Calculated properties

W2As3 in C2/m, r2SCAN structure, axes b < c < a by DFT-HSE06 → Fermi velocity averaged over the Fermi surface 4.25 ×10⁵ m/s